Computed values

RPBE + transition-state theory with r2SCAN vibrations run on the Si vacancy on Ni/Si-terminated fluorite NiSi2(331), ideal cut, lowest-energy termination (remark: the same calculation in r2SCAN missed its lab check on pure metals' adatoms; which defect holds an off-stoichiometry is unsure; this ideal face wouldn't be stable in equilibrium) finished: log10(δD_s / cm³ s⁻¹) at 100 °C across [-110], stoichiometric crystal = -38.8, log10(δD_s / cm³ s⁻¹) at 300 °C across [-110], stoichiometric crystal = -27.8, log10(δD_s / cm³ s⁻¹) at 400 °C across [-110], stoichiometric crystal = -24.9